Simulation summary

* monoclinic HfO2(001) on amorphous SiO2, O vacancy (charge 0; 6.2 Å into the amorphous SiO2 from the interface; nearest its centre are Si at 1.4 Å, Si at 1.4 Å and O at 2.3 Å) in a stack: PBEsol on HSE06 geometries (remark: atoms' shifts narrowly missed their lab check; one small model of the interface) initial-state O 1s binding-energy shift caused by the defect (mean over 2 atoms 3.9 Å from the defect's centre) 0.03 eV